Compound	System	Functional	Remark	Intensity-weighted band centre (harmonic) [cm^-1]
α-cristobalite SiO2(101) with 4.9 single silanols per nm²	band of the bend of CH bonded to two C and Ru (mixed with the C-C stretch of CH bonded to two C and Ru; the 4th highest in wavenumber of 8 such; 2 modes per cell) at the reacting site after the step Ru(chd)(CO)3 → Ru(chd)(CO)2* + CO (chd = 1,3-cyclohexadiene), 1.6 nm² cell	rev-vdW-DF2	such values missed their lab check in r2SCAN+rVV10; the product may have lower forms	1072